[rev-vdW-DF2 on r2SCAN+rVV10 geometries] non-crystalline Ga2O3, one H2 molecule (remark: not checked against measurements; a learned potential made the glass; for the intact gas, which may also react with the glass; in some cells a lower site may be missing): activation energy for diffusion, from the most stable site to the top of the easiest path through the glass (median of 5 cells) = 1.70 eV
[binary-encounter-Bethe (BEB) theory on Hartree-Fock orbitals with an ωB97M-V threshold] gaseous Hf(MeCp)(NMe2)3, name: tris(dimethylamido)(methylcyclopentadienyl)hafnium (remark: not checked against measurements; Hartree-Fock's electronic state may differ from DFT's): Maxwellian-averaged ionization rate coefficient at an electron temperature of 2 eV = 1.7e-15 m³/s, Maxwellian-averaged ionization rate coefficient at an electron temperature of 3 eV = 1e-14 m³/s, Maxwellian-averaged ionization rate coefficient at an electron temperature of 5 eV = 5.8e-14 m³/s, Maxwellian-averaged ionization rate coefficient at an electron temperature of 10 eV = 2.8e-13 m³/s
[ωB97X-D3(BJ)] gaseous Ir(EtCp)(CO)⁻, doublet, anion of: carbonyl(ethylcyclopentadienyl)iridium: shortest centre–ligand Ir–C bond distance = 1.801 Å, longest Ir(center)–C(ligand) distance = 2.330 Å, C-Ir-EtCp angle = 153 degrees
[r2SCAN+rVV10] t-BaTiO3, 180° domain wall, (110) wall plane, with a and b clamped to SrTiO3 (remark: this method missed its lab check): domain wall width (2ξ, tanh profile) = 3.1 Å
[rev-vdW-DF2] reaction ScCl3* + Al* → ScCl2* + AlCl* on Al/Sc-terminated Al3Sc(111) precovered with 16.4 Al per nm², surface cell area 1.16 nm² (remark: this method missed its lab check on clean surfaces' barriers; the surface itself rearranges; the layer rearranges into a lower form than its reference): difference in gas-referenced transition-state energy between the covered and clean surfaces (covered − clean) = 0.23 eV
[rev-vdW-DF2] loss of one I atom from adsorbed Al(CH3)I to the surface, forming Al(CH3)* and I*, on Al-terminated Al3Ta(110) (remark: this method puts whole depositions too far uphill): reaction energy for separately adsorbed reactants and products = 0.34 eV
[rev-vdW-DF2] SiCl2I on the Ru/Si-terminated CsCl-type RuSi(110) surface (remark: this method missed its lab check): ΔEf [HCl(g)/SiH4(g)/HI(g)/H2(g) reference] = -4.17 eV
[harmonic transition-state theory on r2SCAN+rVV10//rev-vdW-DF2] W(OH)F4* → WF4* + OH* on W(110) (remark: the same calculation in rev-vdW-DF2 missed its lab check on barriers): lg(k_fwd/s⁻¹) at 200 °C = 10.9, lg(k_fwd/s⁻¹) at 300 °C = 11.1, lg(k_fwd/s⁻¹) at 400 °C = 11.2, log10 of the site-normalized backward rate constant in s⁻¹ at unit coverages, 300 °C = 6.3
[LC-ωPBE-D3(BJ)/SMD//B3LYP-D4] the aqueous cleavage of the Ge-Si bond of Ge(OSiH3)(SiH3)2-SiH3 (a cluster model of SiGe under its native oxide) by HF, 3 further explicit waters, etchant at 1 mol/L, direct path with no adduct (remark: this method missed its lab check; the change with temperature is unreliable; ωB97M-V's barriers for Ge and SiGe are far above those from measured etch rates): log10 of the per-bond transition state theory rate in s⁻¹ at 80 °C in 1 M etchant = -12.6
[CCSD(T)//ωB97X-D3(BJ)] reaction BHI2(g) → BI2(g) + H(g) (remark: not checked against measurements): bond strength (BDE, 0 K) = 4.28 eV
[PBE0-D3(BJ)] gas-phase reaction GeMe3(nBu) → GeHMe3 + C4H8, C4H8: 1-butene (remark: not checked against measurements): ΔH(298 K) of reaction = 117.3 kJ mol⁻¹, reaction entropy change at 298 K, 1 bar = 161 J/(mol K)
[PBE0-D4//rev-vdW-DF2] solid Mo(C10H16Si)(CO)3 (C10H16Si has SMILES Cc1ccc([Si](C)(C)C)cc1), molecular crystal, space group P21/c, 4 formula units per primitive cell, hypothetical packing copied from the Cr analogue (remark: the same calculation in rev-vdW-DF2 missed its lab check on differences between like compounds): electronic energy change on sublimation (no vibrational terms) = 112.9 kJ mol⁻¹, sublimation enthalpy at 298 K, estimated as the static lattice energy magnitude minus 2RT = 108.0 kJ mol⁻¹, D4 vdW part of the vibrationless sublimation energy = 107.9 kJ mol⁻¹
[DFT (LDA)] wz-AlN:Zn,Ge with 12.5% Zn and 12.5% Ge as percentages of all cation sites, 0 GPa, Al36Zn6Ge6N48 quasirandom supercell, single configuration: static dielectric constant perpendicular to c at fixed strain = 8.83, static dielectric constant along c at fixed strain = 10.15
[PBEsol on rescaled r2SCAN geometries] NiSi2 in Fm-3m, suspended 0.81 nm diameter [110]-oriented nanowire, Ni5Si10 per period, 15 atoms in total (remark: this method missed its lab check on elements' work functions; run without spin, though it may be magnetic): work function Φ = 4.64 eV
[r2SCAN-D4//ωB97X-D3(BJ)] gaseous RuMe(CO)⁻, triplet, anion of: carbonyl(methyl)ruthenium (remark: a ground state's spin is unsure): singlet–triplet electronic energy gap (ES − ET) = 0.03 eV
[DFT-PBEsol] Cu in Fm-3m, foreign Mo atom on the (111) crystal face, substitutional Mo on an edge Cu site of the {100}-microfaceted (A) step of unreconstructed (557), terrace width 12.4 Å, Mo spacing 7.6 Å along the step: height relative to the unrelaxed step edge = -0.03 Å, lateral position relative to the bulk-terminated step edge (lower-terrace side positive) = 0.04 Å, shortest Mo-Cu interatomic distance = 2.53 Å
[r2SCAN on r2SCAN+rVV10 geometries] a free-standing (101) film of 8 cation layers cut from polar orthorhombic (Pca21) ZrO2, polar axis c, at +1.5% biaxial strain, bare (remark: not checked against measurements; includes the effect of the field from its faces' net charge; it may have no barrier to the lower form; only metastable): (E_slab − N·E_bulk)/(2A), with E_bulk at the same strain as the slab = 1.841 J/m^2, excess energy over the strain-free bulk monoclinic polymorph (P21/c) = 610.1 meV per cation
[B3LYP-D4/C-PCM with no outer waters] [Zn(C2H8N2)2(H2O)2]2+ cation in aqueous media, octahedral, singlet, ligand bound by 4 amine N; ligand, in any protonation state: ethylenediamine: maximum harmonic frequency ω_max = 3837 cm^-1
[ωB97X-D3(BJ)] reactant complex of the gas-phase ligand exchange Pt(acac)2 + Al(CH3)3 → Pt(acac)(CH3) + Al(acac)(CH3)2, singlet; acac: acetylacetonate: S − S(separated reactants) at 298 K and 1 bar = -174.7 J/(mol K), Hirshfeld charge of the first reactant fragment = 0.36 e
[HSE06 on r2SCAN geometries] amorphous In-Ga-Zn-O (In:Ga:Zn = 3:2:1), In atom (bonded to 4 O; to 5 O without the defect; 2.58 Å from the defect) at an O vacancy holding one H (charge +1; as H on metal; the missing O was bonded to 3 In and 1 Ga; nearest metals In at 1.9 Å, In at 2.2 Å, In at 2.6 Å, Ga at 2.7 Å and In at 3.8 Å) (remark: such values missed their lab check, which had only other elements; a learned potential made the glass): ¹¹⁵In NMR quadrupolar coupling parameter C_Q = 199 MHz
[r2SCAN+rVV10] lone Ag atom on unsupported monolayer 1H-MoS2 with one S vacancy on the upper face, under 6% in-plane biaxial tension, as adsorbed, incident from above, supercell with 80 atoms in the sheet: HOMO energy relative to the vacuum level on the atom's side = -5.61 eV, LUMO level, with the atom-side vacuum level as zero = -5.21 eV
[ωB97X-D3(BJ)] the gas-phase protolysis TaCl5 + HCOOH → Ta(HCOO)Cl4 + HCl: ΔSr(T = 298 K, P = 1 bar) = -26.2 J/(mol K), change in zero-point energy on reaction = -10.3 kJ mol⁻¹
[r2SCAN+rVV10] a-Si3N4 with an areal density of 4.3 per nm² for NH2 and 4.3 per nm² for NH, reaction N-H* + Ru(dmpd)2 → N-Ru(dmpd)* + Hdmpd (Ru(dmpd)2 = bis(2,4-dimethylpentadienyl)ruthenium), 1.16 nm² supercell (remark: this method missed its lab check on barriers; its edge-sharing tetrahedra may be unusually reactive; one patch of a glass that a learned potential made; the slab has a lower form): Ea from the adsorbed state = 1.18 eV, ΔE‡ relative to the separated reactants = 0.29 eV
[r2SCAN ΔSCF] hexagonal La2O3, Si–vacancy complex (Si_La–V_La), charge -2, atom: O with 1 Si at 1.64 Å and 3 La at 2.55 to 3.21 Å, 1.6 Å from the defect (remark: such values missed their lab check): O 1s XPS chemical shift vs. the equivalent site in the defect-free crystal = 0.66 eV, O 1s core-level binding energy shift relative to the average over O sites in the perfect crystal = 0.79 eV, initial-state term of ΔEB(O 1s) (defective minus perfect crystal, same site) = 0.00 eV, screening contribution to the O 1s binding-energy shift with respect to the corresponding site in the pristine crystal = 0.66 eV